Compound & Symmetry & Theory & Incompressibility [GPa] \\
\hline
W$_4$Se$_7$Te & Cm, No. 8 & PET-OMat-S+D3(BJ) (machine-learned potential) & 54 \\
YInN$_2$ & P4/mmm, No. 123 & PBE & 151 \\
Ni$_6$InAs & P4/mmm, No. 123 & MACE-MPA-0 (machine-learned potential) & 174 \\
PbAs$_2$S$_2$Te$_2$ & R$\bar{3}$m, No. 166 & LDA & 51 \\